Computed values

[r2SCAN + SOC] C4Mg3O12Sn (R32, no. 155): spin-orbit-induced spin splitting in the valence band = 1 meV, CB spin splitting = 290 meV
[r2SCAN + SOC] BaCuO3Y (Cmcm, no. 63): spin-orbit-induced spin splitting in the valence band = 0.00 meV, linear spin-splitting coefficient for holes = 0.00 eV Å, CB spin splitting = 0.00 meV, spin-splitting coefficient αCB = 0.00 eV Å
[r2SCAN + SOC] In2Mo3O12 (Pbcn, no. 60): spin-orbit-induced spin splitting in the valence band = 0.00 meV, linear spin-splitting coefficient for holes = 0.00 eV Å, CB spin splitting = 0.00 meV, spin-splitting coefficient αCB = 0.00 eV Å
[r2SCAN + SOC] Cs3Sn2Br5Cl2 (I4/mmm): spin-orbit-induced spin splitting in the valence band = 0.00 meV, linear spin-splitting coefficient for holes = 0.00 eV Å, CB spin splitting = 0.00 meV, spin-splitting coefficient αCB = 0.00 eV Å